Simulation summary

Al$_{3}$Ga$_{2}$P$_{5}$ in No. 119, pressure: 6 GPa by SCAN → atomic volume 19 A^3/atom
Ga$_{2}$Ag$_{2}$SSe$_{3}$ in No. 156 by PBE+D3(BJ) → atomic volume 22 A^3/atom